Calculated properties

U2MgRb2Te6 (C2/m, monoclinic) by r²SCAN+rVV10 -> minimum Mg–Te interatomic distance 3.02 angstrom, minimum U–Te interatomic distance 3.05 angstrom, minimum Rb–Te interatomic distance 3.63 angstrom
Zn7V3O19SH3 (P63mc, hexagonal) by r2SCAN meta-GGA -> abs(CQ) for H 0.283 MHz, highest NQR transition frequency for H 0.212 MHz, EFG tensor eigenvalue Vzz for S -3.31 ×10²¹ V/m², sulfur electric field gradient (EFG) asymmetry parameter 0.00, abs(CQ) for S 5.56 MHz, highest NQR transition frequency for S 2.78 MHz
La2Ag3Sn6 (Cmcm) by r2SCAN meta-GGA -> bandgap calculated with spin–orbit coupling (SOC) 0.00 eV
NpCeAsO (P21, monoclinic) by r²SCAN+rVV10 -> N(EF) 0.67 per eV per atom
Ga2Cu2Mg7 (C2/m, monoclinic) by r2SCAN meta-GGA -> mean atoms-in-molecules (AIM) basin volume for Mg 8.9 Å^3, mean atoms-in-molecules (AIM) basin volume for Cu 29.6 Å^3, mean atoms-in-molecules (AIM) basin volume for Ga 41.6 Å^3
K3Sr2PtO6 (C2/m) by r2SCAN meta-GGA -> formation energy per atom -1.79 eV/atom
CrPaRuO6 (P-31c) by r²SCAN+U -> magnetic moment 0.11 μB/atom
Co5Al4Ge (P4/mmm) by r2SCAN meta-GGA -> shear modulus G 110 GPa, E-modulus 274 GPa, Poisson coefficient 0.25, D_calc 6.86 g/cm3, incompressibility K 183 GPa, universal anisotropy index A^U 0.29
Zn3Pd2Zr (P6/mmm, hexagonal) by r2SCAN meta-GGA -> real part of the relative permittivity at 633 nm -1.9, imaginary part of the dielectric function at 633 nm 16
IrCaLi2Cl8 (P-1, triclinic) by HSE06 hybrid DFT -> calculated energy gap 1.53 eV
ZnBiCsF6 (P-31c, trigonal) by r2SCAN meta-GGA -> electron density-of-states effective mass 1.1 m0, conduction-band effective DOS at room temperature 2.8e+19 cm^-3, gap to the next-higher conduction band 0.18 eV, mh* 8.7 m0, valence-band density-of-states effective mass 20 m0, VB effective density of states at room temperature 2.2e+21 cm^-3
AuLaCa2 (Pnma, orthorhombic) by r2SCAN meta-GGA -> formation energy per atom -0.45 eV/atom
sodium iron arsenide (P4/nmm, tetragonal) by r2SCAN meta-GGA -> electron density-of-states effective mass 2.8 m0, conduction-band effective DOS at room temperature 1.2e+20 cm^-3, energy distance to the next-lowest conduction band with the same spin orientation 0.07 eV, mh* 0.90 m0, valence-band density-of-states effective mass 2.0 m0, VB effective density of states at room temperature 7e+19 cm^-3
VAg2BaSeS3 (P1, triclinic) by r2SCAN meta-GGA -> Se 4p electron count per atom (filled states) 4.9, occupied Se 4p band centre relative to EF -3.00 eV, S 3p electron count per atom (filled states) 4.9, occupied S 3p band centre relative to EF -3.45 eV
Pd4Sc2GeSi (Amm2, orthorhombic) by r2SCAN meta-GGA -> ρλ product along the least favorable axis 31.7 ×10⁻¹⁶ Ω m²
RbTl2VF6 (P21/c) by r²SCAN+U -> V magnetic moment 1.53 μB